Computed values

When monoclinic vanadium sesquioxide is calculated with r²SCAN+U, the density is 4.91 g cm⁻³ and the formation energy with respect to competing phases is -47 meV per atom. Experimentally, V2O3 (R-3c) has a density of 4.87 g/cm³ (293 K). We ran the study of a defect in HSE06 (with r²SCAN's lattice and size correction) on Clᵢ in ordered LiTa₀.₅Nb₀.₅O₃ in #146 and found that its donor level below the CBM (HSE06) is 2.51 eV, its defect acceptor ionization energy E_A − E_V calculated with HSE06 is 2.65 eV and its depth of the deepest CTL from the closest band edge (HSE06 hybrid functional) is 2.51 eV. We ran r²SCAN+D4 on As1 S3 Sb1 in #62 and found that its mean atomic volume is 24 Å^3/atom. When As1 S1 Zr1 in #71 is calculated with HSE06, the calculated bandgap energy is 0.0 eV. We ran r2SCAN on Cu2 P2 Y1 in #164 and found that its mean atomic volume is 17 Å^3/atom. We ran r2SCAN on La1 Zn5 in #191 and found that its density is 7.23 g cm⁻³, its formation energy with respect to competing phases is 1 meV per atom, its energy of cohesion is 2.22 eV/atom and its DOS(E_F) is 0.34 per eV per atom. When a (101̄4) slab of ordered LiTa₀.₇₅Nb₀.₂₅O₃ in #146 is calculated with r2SCAN, the γ_surf is 1.0 J/m^2. We ran r²SCAN+rVV10 on H1 Li1 O3 P1 Rb1 in #5 and found that its net spin moment is 0.0 μB per atom.